Calculated properties

Calculations on Mo1 V9 (C2/m, No. 12) with DFT-r2SCAN yield a density of states within about 0.2 eV of the Fermi energy of 1.507 states/eV per atom.
With rVV10, we obtain for a 2D form of Co1 Mn1 O4 (C2/m, No. 12) (2 layers) (remark: doubtful) a density of states within about 0.2 eV of the Fermi energy of 0.447 states/eV per atom, a spin polarization ratio near the Fermi energy of 96.67 % and a highest spin moment of any atom of 2.496 Bohr magnetons.
With r2SCAN+SOC, we obtain for the La2 Sr1 (110) surface (I4/mmm, No. 139) (13.2 Å film) (remark: doubtful) a density of states within about 0.2 eV of the Fermi energy of 1.399 states/eV per atom.
With DFT-PBEsol, we obtain for a film with its surfaces parallel to the (101̄1) planes of Mo3 Ti4 (about 11 Å thick ({433} on the underlying cubic axes), with Ta for the outermost Ti) a density of states within about 0.2 eV of the Fermi energy of 1.512 states/eV per atom.
With DFT (LDA), we obtain for the (10-10) surface of ScTiSnN (P63mc) (13.7 Å film) a density of states within about 0.2 eV of the Fermi energy of 0.672 states/eV per atom.
Calculations on the (010) surface of Ag2CuAl2 (Imm2) (3.8 Å film) with SCAN+rVV10 (remark: doubtful) yield a density of states within about 0.2 eV of the Fermi energy of 0.343 states/eV per atom.
Calculations on La5Ag4 (C2/m) with DFT-r2SCAN yield a density of states within about 0.2 eV of the Fermi energy of 1.163 states/eV per atom.
Calculations on C4 Ti1 V1 Zr2 (R3m, No. 160) with vdW-DF2 yield a density of states within about 0.2 eV of the Fermi energy of 0.331 states/eV per atom.
With DFT-r2SCAN, we obtain for the Al1 Cu1 Ni1 (110) surface (I4mm, No. 107) (6.2 Å film) a density of states within about 0.2 eV of the Fermi energy of 0.404 states/eV per atom.
With DFT-HSE06, we obtain for Ca5Au4Ge (P4/mmm) a density of states within about 0.2 eV of the Fermi energy of 0.493 states/eV per atom.
Calculations on the In6 Mg2 Sr1 (100) surface (Immm, No. 71) (6.7 Å film) with r2SCAN+SOC (remark: doubtful: the cells may differ in a second way, such as a distortion that only some of them made, so their differences needn't come from the stated change) yield a density of states within about 0.2 eV of the Fermi energy of 0.529 states/eV per atom.
Calculations on a film with its surfaces parallel to the (100) planes of Al2 Ga2 Mn3 (about 8 Å thick (on the ordered crystal's own axes), with Sn for the outermost Al) with DFT (LDA) yield a density of states within about 0.2 eV of the Fermi energy of 0.609 states/eV per atom, a spin polarization ratio near the Fermi energy of -15.08 % and a highest spin moment of any atom of 3.289 Bohr magnetons.
Calculations on a film with its surfaces parallel to the (110) planes of Ca1 Pt2 Y1 (about 10 Å thick (on the ordered crystal's own axes), with Ba for the outermost Ca) with DFT-r2SCAN yield a density of states within about 0.2 eV of the Fermi energy of 0.463 states/eV per atom.
With DFT-PBEsol, we obtain for the Cu1 Lu1 Si1 (112̄0) surface (P6₃/mmc, No. 194) (6.1 Å film) a density of states within about 0.2 eV of the Fermi energy of 0.860 states/eV per atom.
Calculations on Au2 Ga4 Sc3 (C2/m, No. 12) with SG4 yield a density of states within about 0.2 eV of the Fermi energy of 0.513 states/eV per atom.
Calculations on the Ta5 W4 Zn1 (101) surface (P4/mmm, No. 123) (6.3 Å film) with DFT-HSE06 yield a density of states within about 0.2 eV of the Fermi energy of 0.543 states/eV per atom.
Calculations on a film with its surfaces parallel to the (101̄0) planes of Co1 Ga3 Zr2 (about 9 Å thick (on the ordered crystal's own axes), with Sn for the outermost Ga) with DFT-r2SCAN yield a density of states within about 0.2 eV of the Fermi energy of 0.841 states/eV per atom.
Calculations on the Cr1 N2 Ni1 (110) surface (I4̄2d, No. 122) (4.5 Å film) with DFT-PBEsol yield a density of states within about 0.2 eV of the Fermi energy of 0.631 states/eV per atom, a spin polarization ratio near the Fermi energy of 17.71 % and a highest spin moment of any atom of 0.622 Bohr magnetons.
Calculations on the (11-20) surface of HfZrAsP (P-6m2) (3.7 Å film) with DFT-r2SCAN yield a density of states within about 0.2 eV of the Fermi energy of 0.438 states/eV per atom.
With DFT-PBEsol, we obtain for TiTaWAl (F-43m) (remark: doubtful) a density of states within about 0.2 eV of the Fermi energy of 0.354 states/eV per atom.
With DFT-HSE06, we obtain for the As1 Fe2 Ni1 (100) surface (I4̄, No. 82) (9.1 Å film) a density of states within about 0.2 eV of the Fermi energy of 0.211 states/eV per atom, a spin polarization ratio near the Fermi energy of 26.46 % and a highest spin moment of any atom of 3.243 Bohr magnetons.
With DFT-r2SCAN, we obtain for the Cu1 Hf1 Mg1 Ni1 (110) surface (F4̄3m, No. 216) (8.8 Å film) a density of states within about 0.2 eV of the Fermi energy of 0.736 states/eV per atom.
With DFT-r2SCAN, we obtain for the CrB-type NiB (001) surface (8.9 Å film) a density of states within about 0.2 eV of the Fermi energy of 0.273 states/eV per atom.
Calculations on Cu1 Ir1 Ti4 (P4/mmm, No. 123) with DFT-r2SCAN yield a density of states within about 0.2 eV of the Fermi energy of 0.501 states/eV per atom.